Calculated properties

compound & space group & case & functional & remark & result \\
\hline
pristine surface of amorphous Al2O3 & - & C atom (bonded to H and 2 C; one of 5 alike) of intact adsorbed aniline, adsorption density 0.90 nm⁻² & r2SCAN ΔSCF on r2SCAN+rVV10 geometries & one small patch, and a learned potential made the glass & C 1s BE (vs. E_vac of the adsorbate-free surface, one-point calibration to experiment) 290.85 eV \\
Si-N bond scission by aqueous HF in SiF3-N(SiH3)2 (a model cluster for Si3N4) & - & associative pathway, 2 additional explicit waters, etchant concentration 1 mol/L & DLPNO-CCSD(T)/CBS//B3LYP-D4 plus ωB97M-V/SMD solvation & this method missed its lab check; the change with temperature is unreliable; ωB97M-V's Si-N barriers are far below those from measured etch rates & base-10 logarithm of the per-bond Eyring rate in s⁻¹ at 80 °C and an etchant concentration of 1 mol L⁻¹ 4.6 \\
wet chemical oxidation of the Cd-Te bond in CdTe (cluster model Cd(OH)(H2O)2-TeH) by aqueous Br2 & - & with 3 extra water molecules treated explicitly, 1 mol L⁻¹ etchant, oxidation via a multistep mechanism & ωB97M-V/SMD//B3LYP-D4 & this method missed its lab check; the change with temperature is unreliable; rough, as its top isn't a saddle; the metal has fewer neighbors than in many solids, so may react far more easily than its film; the metal may hold too few waters; ωB97M-V's barriers on metals are below measured ones & activation free energy at 80 °C (largest rise from the reactants or any earlier minimum) 25.1 kJ/mol; base-10 logarithm of the per-bond Eyring rate in s⁻¹ at 80 °C and an etchant concentration of 1 mol L⁻¹ 9.1 \\
OH-terminated m-ZrO2(-111) (4.5 bridging OH nm⁻²) & - & surface Zr atom (bonded to 6 O; 1.3 Å below the adsorbate-free surface's top heavy atom) beside the adsorbed product of the step O-H* + GaMe3 → O-GaMe2* + CH4, adsorption density 0.75 nm⁻² & r2SCAN ΔSCF on r2SCAN+rVV10 geometries & its lab check passed, but had no case like this; its calibration, in a metal, may not carry over; the product may have lower forms; less sure for a transition metal in a compound & Zr 3d5/2 BE (vs. E_vac of the adsorbate-free surface, one-point calibration to experiment) 186.48 eV \\
a shorted capacitor of tetragonal (P42/nmc) ZrO2 (100) between O-ended RuO2(100) electrodes & - & 8 cation planes thick, clamped to the polar phase's lattice, pseudocubic indices, fourfold axis in the plane along the polar phase's long axis, rutile RuO2 strained to fit the film, single domain, at the narrower of its two interfaces & r2SCAN+rVV10 & not checked against measurements; an electrode reconstructed; an interface reacted; the film reconstructed here & surface density of contacts between the film's Zr and the electrode's Ru 17.5 per nm²; d_min(Zr_film–Ru_electrode) 2.74 Å; average length of interfacial contacts between Zr atoms of the film and Ru atoms of the electrode 3.44 Å \\
gas-phase dissociative ionization e⁻ + IrCp(CO)(thf) → IrCp(CO) + THF⁺ + 2 e⁻ & - & thf: tetrahydrofuran & ωB97M-V//ωB97X-D3(BJ) & not checked against measurements; a ground state's spin is unsure & 0 K thermochemical threshold energy 10.38 eV \\
gaseous ZrO2 & - & name: zirconium dioxide & binary-encounter-Bethe (BEB) theory on G0W0 levels//ωB97X-D3(BJ) & not checked against measurements & total electron-impact ionization cross section at 10 eV 0.0971 Å²; total electron-impact ionization cross section at 12 eV 0.826 Å²; total electron-impact ionization cross section at 15 eV 2.31 Å²; total electron-impact ionization cross section at 20 eV 4.26 Å²; total electron-impact ionization cross section at 30 eV 6.62 Å²; total electron-impact ionization cross section at 50 eV 8.65 Å² \\
reaction Si3H8* → SiH3SiH2* + SiH3* on Ni-terminated δ-Ni2Si(100) (axes b < a < c) precovered with 2.9 CH2CHCH2 per nm² & - & periodic surface cell of 1.05 square nanometres & optB88-vdW//rev-vdW-DF2 & the same calculation in rev-vdW-DF2 missed its lab check on clean surfaces' barriers; the layer rearranges into a higher form than its reference, and a lower one may exist; an adsorbate has partly split; it may split as it lands & forward barrier Ea,fwd, referenced to the adsorbed reactant 0.67 eV \\
rock salt ZnO with Mn on 4.17% of the cation sites & - & stress-free, one quasi-random Zn46Mn2O48 cell & LDA & the same calculation in r2SCAN+rVV10 missed its lab check & total energy relative to the wurtzite structure 208.4 meV per formula unit \\
diamond cubic Si & Fd-3m, #227 & O_i-N_Si complex, total magnetization (μB): 1 for q = 0, 0 for q = -1 & r²SCAN & such values missed their lab check & free-to-bound emission linewidth at 0 K (hole capture in charge state -1) 0.18 eV \\
otherwise clean AlAs(110) & - & reaction In(CH3)2* → InCH3* + CH3(g) (desorption of a radical) at a surface As atom, 1.36 nm² cell & rev-vdW-DF2//r2SCAN+rVV10 & not checked against measurements & energy of desorption 2.20 eV \\
RhCl(PF3)2 + Al → Rh(PF3)2 + AlCl reaction with all species adsorbed on Rh(100) & - & - & harmonic transition-state theory on rev-vdW-DF2 & this method missed its lab check on barriers; a bond is so stretched that an adsorbate may be little more than its pieces; the barrier may be far too high, as the path may not begin at the reactant's lowest pose & log₁₀(k1/s⁻¹), forward step, per site with θ = 1 for each adsorbed reactant, T = 200 °C 7.7; log₁₀(k1/s⁻¹), forward step, per site with θ = 1 for each adsorbed reactant, T = 300 °C 8.5; log₁₀(k1/s⁻¹), forward step, per site with θ = 1 for each adsorbed reactant, T = 400 °C 9.1 \\
bare W(110) surface & - & N atom (bonded to 2 C and Si, and to W of the surface; one of 3 alike) of intact adsorbed SiH(NMe2)3, adsorption density 0.88 nm⁻² & RPBE ΔSCF on r2SCAN+rVV10 geometries & its lab check passed, but had no case like this; at best metastable, as a reacted form is lower & BE(N 1s) relative to the Fermi edge with single-line experimental calibration 399.29 eV \\
solid Zr(C8H13O3)4 (C8H13O3 has SMILES CC([O-])=CC(=O)OC(C)(C)C) & - & molecular solid, space group: I41/a, formula units per primitive cell: 2 & PBE0-D4//rev-vdW-DF2 & the same calculation in rev-vdW-DF2 missed its lab check on differences between like compounds; melting and decomposition are ignored; this method overstates metal-organics' vapor pressures, on average over tenfold; a very soft mode may overstate the entropy and pressure & log10 of the vapor pressure in Pa at 25 °C -6.8; log10 of the vapor pressure in Pa at 300 °C 6.7 \\
otherwise clean 2×1-reconstructed Si(001) surface & - & reaction F* + H* → HF(g) (recombinative desorption) at neighbouring atoms of two dimers in one row (Si-F and Ge-H), computational cell spanning 2.36 nm^2 & HSE06-D3(BJ)//r2SCAN+rVV10 & not checked against measurements; the reference surface relaxed to a lower form & reaction energy ΔE with the products at infinite separation 2.34 eV; E_adsorbed products − E_reactants, before desorption 2.27 eV; energy of desorption of the volatile reaction product 0.07 eV \\
cubic InP & F-43m, #216 & V_P-N_P complex, defect charge of -1 & r²SCAN & such values missed their lab check, which had only other elements; one k-point can split like atoms by about 0.3 eV & In 3d binding energy shift relative to defect-free bulk in the initial-state approximation (single atom 1.0 Å from the defect centre) 0.03 eV; In 3d binding energy shift relative to defect-free bulk in the initial-state approximation (single atom 2.7 Å from the defect centre) 0.13 eV; In 3d binding energy shift relative to defect-free bulk in the initial-state approximation (single atom 3.0 Å from the defect centre) 0.00 eV; In 3d binding energy shift relative to defect-free bulk in the initial-state approximation (single atom 3.1 Å from the defect centre) -0.11 eV; In 3d binding energy shift relative to defect-free bulk in the initial-state approximation (single atom 3.2 Å from the defect centre) 0.05 eV; initial-state P 2p core-level binding-energy shift relative to the perfect crystal (single atom 3.3 Å from the defect center, lower value of the 2 inequivalent sites at that distance) -0.15 eV \\
rutile SnO2 & P42/mnm & C on O's site, net spin 1 μB at charge +3 and 0 μB at charge +2 & r²SCAN & it has rearranged away from the named sites; the same atoms are lower as another defect; one vibration describes it poorly; from an extrapolated curve; such values missed their lab check & Huang–Rhys factor on the q = +2 potential energy surface, starting from the q = +3 structure 62 \\
Al2O3 on the As-terminated GaAs(001) surface & - & As atom (bonded to 1 Al at 2.41 Å, 2 Ga at 2.51 to 2.52 Å and 1 As at 2.51 Å; 2.5 Å from the defect's centre; 1.1 Å into the GaAs from the interface) at an As dangling bond (backed by two Ga) (charge +1; 0.8 Å into the GaAs from the interface) in a stack & PBEsol ΔSCF on HSE06 geometries & atoms' shifts narrowly missed their lab check; one small model of the interface & As 3d chemical shift relative to the same atom in the absence of the defect 1.24 eV; As 3d binding-energy shift excluding final-state screening, vs. the same atom with no defect 1.31 eV; final-state relaxation contribution to the As 3d BE shift vs. the same atom with no defect -0.07 eV \\
amorphous indium zinc oxide with an atomic In:Zn ratio of 2:1 & - & Zn atom (bonded to 4 O at 1.89 to 2.10 Å), melt-quench model no. 6, without defects & r2SCAN with semicore states & such values missed their lab check; a learned potential made the glass & QCC C_Q for Zn-67 -27.3 MHz \\
InGaZnO4 & P2/m, #10 & W_In-Sn_In complex, with cation order, pair on In (6×O, ⟨d⟩ = 2.19 Å) and In (6×O, ⟨d⟩ = 2.19 Å), m = 1 μB (q = +3), 2 μB (q = +2), metastable structure for q = +2 & HSE06 + one-dimensional multiphonon theory & the pair isn't bound at some charges; from an extrapolated curve; such values missed their lab check badly, and real capture can be far faster & electron capture cross-section σn at 450 K via direct multiphonon emission, defect charge q = +3 before capture 5.2e-14 cm² \\
amorphous gallium zinc oxide with an atomic Ga:Zn ratio of 1:5 & - & O atom (bonded to 1 Ga and 2 Zn at 1.81 to 1.99 Å), melt-quench model no. 3, without defects & LAK on r2SCAN geometries & such values missed their lab check; a learned potential made the glass & ¹⁷O quadrupolar coupling constant C_Q -3.82 MHz \\
polar orthorhombic (Pca21) HfO2 with La on 9.38% of the cation sites and V on 9.38% of the cation sites & - & stress-free, one quasi-random Hf26La3V3O64 cell & r2SCAN+rVV10 & the polar phase is strongly distorted & mean Born dynamical charge of La 4.32 e; mean Born dynamical charge of Hf 5.28 e; mean Born dynamical charge of V 5.20 e; mean Born dynamical charge of O -2.59 e \\
the reaction BH3* → BH2* + H* on Mo(321) precovered with 3.0 (CH3)3CN per nm² & - & 1.67 nm² cell & RPBE//rev-vdW-DF2 & not checked against measurements; the layer rearranges into a lower form than its reference; the layer has a lower arrangement that the search missed; the search may have missed a lower arrangement of the layer & reaction energy with each species adsorbed separately -0.73 eV \\
OH-terminated anatase TiO2(001) (4.7 terminal OH nm⁻²) & - & intact adsorbed pyridine, adsorption density 0.78 nm⁻² & r2SCAN on r2SCAN+rVV10 geometries & the real surface's full reconstruction is left out & ΔVL on adsorption with respect to the adsorbate-free substrate -0.87 eV \\